Computed values

Within DFT-PBEsol, Cu12Sn3Sb (Pmm2, orthorhombic) (lattice fixed to that of Ag12Sn3Sb) is found to have a DOS within ~0.4 eV of EF of 0.338 states/eV per atom.
Within DFT (r2SCAN), ThNi4Al8 (I4/mmm, tetragonal) is found to have a DOS within ~0.4 eV of EF of 0.362 states/eV per atom, a Hill shear modulus of 91.12 GPa, a Hill Young's modulus EH of 223.7 GPa, an elastic constant C11 of 295.4 GPa, an elastic constant C12 of 64.46 GPa and an elastic constant C13 of 63.07 GPa.
Within DFT (r2SCAN), Li13Sn5 (P-3m1, trigonal) (+0.8% strain applied along the [1-100] axis) is found to have a DOS within ~0.4 eV of EF of 0.177 states/eV per atom, a strain energy of 0.234 meV per atom and a stress along the uniaxial loading direction (positive for tension) of 0.499 GPa.
Within DFT (LDA), HfZrCN (Cm) is found to have a DOS within ~0.4 eV of EF of 0.232 states/eV per atom.
Within DFT-PBE, MoSnO4 (Cmmm, orthorhombic) (+3.6% shear deformation between [010] and [100]) is found to have a DOS within ~0.4 eV of EF of 0.407 states/eV per atom, a largest local magnetic moment (spin contribution) of 1.469 Bohr magnetons, a strain energy of 2.059 meV per atom and a shear stress τ of 1.447 GPa.
Ni8In2Se (P4/mmm) was studied in AM05, where its DOS within ~0.4 eV of EF equals 0.663 states/eV per atom.
Within DFT-PBE, HfMoSe5 (Pm, monoclinic) (at 2.5 GPa) is found to have a DOS within ~0.4 eV of EF of 0.421 states/eV per atom.
In3AlB2N6 (Amm2, orthorhombic) was studied in DFT (LDA) (remark: doubtful), where its DOS within ~0.4 eV of EF equals 0.396 states/eV per atom.
Within DFT-PBE, Sr5Zr3Si8 (C2, monoclinic) is found to have a DOS within ~0.4 eV of EF of 0.671 states/eV per atom.
Mn (manganese) (P4_132, cubic) was studied in DFT (r2SCAN), where its DOS within ~0.4 eV of EF equals 1.404 states/eV per atom.
Within DFT (r2SCAN), TaWMo2Si8 (Pmmm, orthorhombic) ((100) biaxial strain, ε = +0.75%) is found to have a DOS within ~0.4 eV of EF of 0.202 states/eV per atom, a strain energy of 2.002 meV per atom and an avg. in-plane stress (+ = tension) of 3.231 GPa.
WRe3O12 (Pmm2, orthorhombic) was studied in AM05+U (remark: doubtful), where its DOS within ~0.4 eV of EF equals 0.358 states/eV per atom.